First-principles data

Within r2SCAN+rVV10, OsI3 in Pmmn is found to have a mean atomic volume of 33.3 Å³ per atom.
Within r²SCAN, ScAl2BC in P63/mmc is found to have a crystallographic density Dx of 2.99 g/cc and a cohesive energy Ec of 5.35 eV per atom.
Ba9Dy4Ga2O18 in P-3 was studied in HSE (remark: 4f moments left out), where its net spin moment equals 0.00 μ_B/atom.
BiCrCl6 in P-31c was studied in r2SCAN+rVV10, where its E_form equals -1.38 eV per atom.
CsFeO2 in C2/c was studied in r2SCAN+U, where its E_form equals -1.65 eV per atom.
Within r2SCAN+U, Ba6Mn2PdTe3O18 in Immm (remark: the magnetic order is undecided) is found to have a largest atomic magnetic moment of 4.20 Bohr magnetons, a saturation magnetisation μ_0M_s of 0.22 T and an energy gain of the FM state over the most stable alternative spin configuration of 0.0 meV per magnetic atom.
Ti8Sb in P63/mmc was studied in r²SCAN, where its net spin moment equals 0.00 μ_B/atom.
MnNiSn in F-43m was studied in r2SCAN+rVV10, where its largest atomic magnetic moment equals 3.79 Bohr magnetons, its saturation magnetisation μ_0M_s equals 0.85 T, its spin polarization ratio at the Fermi energy (absolute value) equals 16 % and its energy gain of the FM state over the most stable alternative spin configuration equals 90.2 meV per magnetic atom.